{"formula": "intermetallic FeBi2 (101)", "sg": "I4/mcm, No. 140", "case": "slab thickness = 8.7 Å", "xc": "hybrid DFT (HSE06)", "calculated band gap [eV]": 0.0}
{"formula": "intermetallic V2Pt3", "sg": "I4/mmm, No. 139", "xc": "r2SCAN+SOC", "density of states within about 0.4 eV of the Fermi level [states/eV per atom]": 0.755}
{"formula": "Ca2AsH (100)", "sg": "P4/nmm, No. 129", "case": "slab thickness = 10.9 Å", "xc": "r2SCAN+D3(BJ)", "calculated smallest direct gap [eV]": 1.732}
{"formula": "RhTeBr", "sg": "C2/m, No. 12", "case": "two-dimensional crystal, thickness 1 layer", "xc": "HSE06+D3", "electron affinity [eV]": 4.1}
{"formula": "vanadium molybdenum germanide V2MoGe6", "sg": "C222, No. 21", "case": "(001) facet, slab thickness = 13.2 Å", "xc": "DFT (PBEsol)", "surface energy [J/m²]": 1.7}
{"formula": "intermetallic BaPtZn", "sg": "P-6m2, No. 187", "xc": "r2SCAN+SOC", "calculated band gap [eV]": 0.0}
{"formula": "AcLaTl2Te3Se", "sg": "Pm, No. 6", "xc": "hybrid DFT (HSE06)", "mean distance from Se to its 6 nearest neighbours [Å]": 3.380, "mean distance from Te to its 6 nearest neighbours [Å]": 3.384}
{"formula": "Ba2Sr2HfSnS8", "sg": "Pm", "xc": "DFT (r2SCAN)", "remark": "doubtful", "hole mass (harmonic mean over directions) [m_e]": 0.822}
{"formula": "PdGeS3", "sg": "Cmc2_1, No. 36", "case": "two-dimensional crystal, N = 3 layers", "xc": "rev-vdW-DF2", "ionization energy [eV]": 5.6}
{"formula": "LiNbO3-type ZnTiO3", "sg": "R3c", "case": "Zr substituting for Ti, 1 in 8", "xc": "r2SCAN+rVV10", "substitution energy [eV]": -0.7}
{"formula": "CuMnGaSeS2", "sg": "P1, No. 1", "xc": "DFT (PBEsol)", "remark": "not the ground state", "density [g/cm³]": 4.575, "mean distance to the nearest neighbour [Å]": 2.300, "lattice constant a [Å]": 6.652, "lattice constant b [Å]": 6.653, "lattice constant c [Å]": 6.656, "mean distance from S to its 4 nearest neighbours [Å]": 2.306}
{"formula": "scandium bismuth sulfide ScBiS3", "sg": "P2_1/m, No. 11", "case": "Sb substitutional on S (SbS) (next to 3 Bi), 1/24 substitution", "xc": "AM05", "remark": "doubtful", "calculated widest gap near the Fermi level [eV]": 0.745}
{"formula": "plutonium hydride PuH2", "sg": "Fm-3m, No. 225", "case": "neutral Pu vacancy (VPu), supercell size: 24 atoms, chemical potential limit: H-rich", "xc": "DFT (r2SCAN)", "remark": "not the ground state", "formation energy [eV]": 0.5}
{"formula": "iron tin germanide Fe3Sn2Ge", "sg": "P6/mmm, No. 191", "case": "In substitutional on Ge (InGe), 1/6 substitution", "xc": "MACE-MPA-0 (machine-learned potential)", "remark": "not the ground state", "substitution energy [eV]": 0.1}
{"formula": "calcium copper silicide CaCu2Si", "sg": "R-3m, No. 166", "case": "(11-20) facet, slab thickness = 8.1 Å", "xc": "DFT-LDA", "remark": "doubtful: it includes the strain energy of another functional's geometry", "surface energy [J/m²]": 1.4}
{"formula": "HfPd14Ag", "sg": "P4/mmm", "case": "neutral Hf-on-Pd antisite (site 2 of 5), 32-atom cell", "xc": "hybrid DFT (HSE06)", "remark": "doubtful", "density of states within about 0.4 eV of the Fermi level [states/eV per atom]": 0.577}
{"formula": "Ag4SnBi", "sg": "F-43m", "case": "neutral Ag vacancy, 24-atom cell", "xc": "DFT (r2SCAN)", "mean outward shift of the defect site's first shell of neighbours [Å]": -0.087, "largest shift of a host atom [Å]": 0.332}
{"formula": "K3TiCl6", "sg": "R-3", "xc": "hybrid DFT (HSE06)", "formation energy [eV per atom]": -2.0}
{"formula": "cubic AlSb", "case": "Li substitutional on Al (LiAl), 1/27 substitution", "xc": "r2SCAN+rVV10", "remark": "doubtful", "substitution energy [eV]": 1.1}
{"formula": "tantalum niobium vanadium oxide TaNbV2O10", "sg": "P1, No. 1", "case": "neutral O vacancy (Vac_{O}) (site 1 of 10), simulation box of 28 atoms", "xc": "SOGGA", "net spin moment of the cell [μB]": 1.999, "largest spin moment on one atom [μB]": 0.896}
{"formula": "Cd4HgS4Te", "sg": "Cm", "case": "(010) surface, 4.2 Å film", "xc": "DFT (PBEsol)", "ionization energy [eV]": 5.7}
{"formula": "cesium lithium tin chloride CsLiSnCl6", "sg": "P312, No. 149", "case": "(11-20) facet, slab thickness = 6.5 Å", "xc": "hybrid DFT (HSE06)", "mean distance to the nearest neighbour [Å]": 2.498, "distance between the film's outermost nuclei [Å]": 7.323, "shortest distance between two atoms [Å]": 2.343}
{"formula": "RuRh8", "sg": "I4/mmm", "case": "(100) surface, 12.0 Å film", "xc": "DFT (PBEsol)", "density of states within about 0.2 eV of the Fermi level [states/eV per atom]": 1.384}
{"formula": "intermetallic Ca2Pd2In3 (100)", "sg": "C2/m, No. 12", "case": "slab thickness = 9.5 Å", "xc": "hybrid DFT (HSE06)", "calculated band gap [eV]": 0.0}
{"formula": "Mo4S7Se", "sg": "P3m1, No. 156", "case": "neutral Mo vacancy (VMo) (site 4 of 4), 36-site supercell, all Δμ = 0 relative to the elemental phases", "xc": "rev-vdW-DF2", "formation energy [eV]": 6.7}
{"formula": "intermetallic Sc2Pd3Al", "sg": "P-3m1, No. 164", "xc": "DFT (PBEsol)", "formation energy [eV per atom]": -0.9}
{"formula": "2H delafossite AgAlO2", "case": "Fe substitutional on Al (FeAl), 1/8 substitution", "xc": "DFT (PBEsol)", "net spin moment of the cell [μB]": 5, "largest spin moment on one atom [μB]": 3.872}
{"formula": "Li6AsSb", "sg": "P-6m2, No. 187", "xc": "SevenNet-0 (machine-learned potential)", "lowest optical phonon at the zone centre (negative if imaginary) [cm⁻¹]": 57.72}
{"formula": "intermetallic CoNiCu", "sg": "P4/nmm, No. 129", "xc": "EAM (force field)", "elastic constant C44 [GPa]": 99.49, "Poisson's ratio (Hill average)": 0.302, "longitudinal speed of sound in a polycrystal [km/s]": 5.160, "transverse speed of sound in a polycrystal [km/s]": 2.748, "elastic Debye temperature [K]": 407.3}
{"formula": "intermetallic MnFe2CoNi2 (110)", "sg": "P4mm, No. 99", "case": "slab thickness = 3.5 Å", "xc": "hybrid DFT (HSE06)", "magnetic moment [μB per atom]": 2.4}
{"formula": "Ag3AsS4", "sg": "Pmn2_1, No. 31", "case": "Ge substitutional on Ag (GeAg) (site 1 of 2), 1/12 substitution", "xc": "DFT (PBEsol)", "remark": "doubtful", "calculated widest gap near the Fermi level [eV]": 0.500}
{"formula": "La2Co2Ge2N (010)", "sg": "C2/m, No. 12", "case": "slab thickness = 9.8 Å", "xc": "DFT (r2SCAN)", "surface energy [J/m²]": 1.5}